MgCdTe2 in P3m1; r²SCAN+rVV10; in-plane (ab) hole effective mass: 0.74 mₑ; hole effective mass along c: 2.1 mₑ
RaFeN$_3$ in Cmcm, #63; DFT-r2SCAN; hole effective mass along a: 2.0 mₑ; hole effective mass along c: 2.8 mₑ; hole eff. mass (b direction): 41 mₑ
AgPtF$_4$ in I4/mcm, #140; DFT-r2SCAN; in-plane (ab) hole effective mass: 3.1 mₑ; hole effective mass along c: 2.5 mₑ
C$_{14}$H$_{19}$N$_3$O$_3$ in P-1, #2; r²SCAN+rVV10; effective mass of holes in the [1−10] direction: 4.1 mₑ
Ag$_4$Bi$_2$O$_5$ in Pnna, #52; DFT-r2SCAN; hole effective mass along c: 1.9 mₑ; hole effective mass along a: 3.7 mₑ; hole eff. mass (b direction): 3.8 mₑ
C12H6N2O2S2 in P21/c; r²SCAN+rVV10; hole eff. mass (b direction): 3.0 mₑ
LuAg(CO3)2 in C2/c; DFT-r2SCAN; m$_h$* (9° from c*): 8.1 mₑ; m$_h$ at 9° to [100]: 16 mₑ; hole eff. mass (b direction): 21 mₑ
Cd$_2$(BO$_3$)F in Pnma, #62; DFT-r2SCAN; hole effective mass along a: 2.3 mₑ; hole effective mass along c: 2.3 mₑ; hole eff. mass (b direction): 17 mₑ
RbCu$_2$VS$_4$ in Ama2, #40; DFT-r2SCAN; hole effective mass along c: 1.1 mₑ; hole effective mass along a: 1.9 mₑ; hole eff. mass (b direction): 7.2 mₑ
ZnTiV(PO$_4$)$_3$ in Cc, #9; r²SCAN+U; hole effective mass at 12° from the c axis: 6.7 mₑ; hole eff. mass (b direction): 6.7 mₑ; hole effective mass at 12° from the normal to the bc plane: 32 mₑ
lithium chlorosulfate in C2/m, #12; r²SCAN+rVV10; effective mass of holes at an angle of 15° to [10−1]: 2.8 mₑ; hole eff. mass (b direction): 4.0 mₑ; effective mass of holes at an angle of 7° to [101]: 24 mₑ
K$_8$Sb$_2$Po in Immm, #71; r²SCAN+rVV10; hole effective mass along a: 1.5 mₑ; hole effective mass along c: 8.6 mₑ; hole eff. mass (b direction): 9.0 mₑ